crystal & symmetry & case & theory & remark & net spin on all the Ge atoms [electrons] & net spin on all the Sb atoms [electrons] \\
\hline
diamond-cubic Ge & Fd-3m & Sb on Ge's site next to a vacancy of Ge, at the measured lattice, charge -1, spin 1, about C3v symmetry & DD-PBE0 on HSE06 geometries & the ground state is unsure; probably depends on the cell's size & 1.99 & 0.01 \\